tetragonal ZnVGe [P4/nmm] was studied in BLYP, where its formation energy per atom equals -0.06 eV/atom.

rhombohedral Cd5SeTe4 [R3m] was studied in r²SCAN, where its formation energy per atom equals -0.59 eV/atom.

trigonal LaY2NO2 [P-3m1] was studied in LDA, where its formation energy per atom equals -2.97 eV/atom.

Within r²SCAN+D3(BJ)-ATM, cubic Rb2NaAsF6 [Fm-3m] is found to have a formation energy per atom of -2.72 eV/atom.

Zr2InS4 [P2/m] was studied in optB86b-vdW, where its formation energy per atom equals -1.48 eV/atom.

Within PBEsol, monoclinic calcium pyroantimonate [C2/m] is found to have a formation energy per atom of -2.05 eV/atom.

monoclinic LaLuTa2O8 [C2] was studied in LDA (remark: doubtful: it includes the strain energy of another functional's geometry), where its formation energy per atom equals -3.59 eV/atom.

Within r²SCAN, hexagonal ZrAuIn [P6_3mc] is found to have a formation energy per atom of -0.55 eV/atom.

Within PET-OMat-S (machine-learned potential), Ba3Mg2Cu2As4 [P-3m1] is found to have a formation energy per atom of -0.83 eV/atom.

Within MACE-MPA-0 (machine-learned potential), orthorhombic Ni3RhAl6 [Amm2] is found to have a formation energy per atom of -0.59 eV/atom.

tetragonal CaTiPt2Ge [I-4m2] was studied in optPBE-vdW, where its formation energy per atom equals -0.86 eV/atom.

Within HSE06, Pb2SSe [P-4m2] is found to have a formation energy per atom of -0.37 eV/atom.

Within r²SCAN, monoclinic Ni4NbWAl6 [C2/m] is found to have a formation energy per atom of -0.37 eV/atom.

orthorhombic AgAuIn2Bi2 [F222] was studied in PET-MAD-S 1.6 (machine-learned potential), where its formation energy per atom equals 0.01 eV/atom.

When V3Si (cubic, Pm-3n) is measured, the formation enthalpy is -154.9 kJ/mol, or -0.4014 eV/atom. cubic trivanadium silicide [Pm-3m] was studied in AM05, where its formation energy per atom equals -0.36 eV/atom.

tetragonal SnAuAgIn [I-4m2] was studied in HSE06, where its formation energy per atom equals 0.01 eV/atom.

orthorhombic B3NP2 [Imm2] was studied in MACE-MPA-0 (machine-learned potential), where its formation energy per atom equals -0.33 eV/atom.

Within rVV10, TiCu3In4 [P4/mmm] (remark: doubtful: it includes the strain energy of another functional's geometry) is found to have a formation energy per atom of 0.11 eV/atom.

Within HSE06, Sn5GeSi3C3 [P31m] is found to have a formation energy per atom of 0.78 eV/atom.

CuAgZnSiSe4 [I-4] was studied in MS2 (remark: doubtful: it includes the strain energy of another functional's geometry), where its formation energy per atom equals -0.29 eV/atom.

Within HSE06, Zn3CdIn2P2N8 [P1] is found to have a formation energy per atom of -0.28 eV/atom.

monoclinic Ga2SbB2P5 [Cm] was studied in HSE06, where its formation energy per atom equals -0.12 eV/atom.

monoclinic Cu2MgSnSSe3 [Cm] was studied in vdW-DF (remark: doubtful: it includes the strain energy of another functional's geometry), where its formation energy per atom equals -0.54 eV/atom.

trigonal Ga2Al4P3Sb3 [P3m1] was studied in PBEsol, where its formation energy per atom equals -0.21 eV/atom.